DFT results

W4GaGe (P4/mmm)
functional: GGA-PBEsol
resistivity times mean free path, ρλ (along c): 8.041 10⁻¹⁶ Ω m²

intermetallic NiPdIn₄ (P4/mmm)
functional: GGA-PBEsol
resistivity times mean free path, ρλ (along c): 10.72 10⁻¹⁶ Ω m²

LaRu₂SiAs (I4mm)
functional: r²SCAN
resistivity times mean free path, ρλ (along c): 10.20 10⁻¹⁶ Ω m²

intermetallic Ta₅W (P4/mmm)
functional: GGA-PBEsol
resistivity times mean free path, ρλ (along c): 8.322 10⁻¹⁶ Ω m²

Pt3Zn (I4/mmm), on the lattice of Ir3Zn
functional: r²SCAN
resistivity times mean free path, ρλ (along c): 12.59 10⁻¹⁶ Ω m²

intermetallic Pd₂In₂Sn (P3̄m1)
functional: r²SCAN
resistivity times mean free path, ρλ (along c): 32.07 10⁻¹⁶ Ω m²

hafnium molybdenum nitride (HfMoN) (P4/nmm)
functional: r²SCAN
resistivity times mean free path, ρλ (along c): 15.01 10⁻¹⁶ Ω m²

intermetallic Zr₃Pd₂Zn (P4mm)
functional: r²SCAN
resistivity times mean free path, ρλ (along c): 45.45 10⁻¹⁶ Ω m²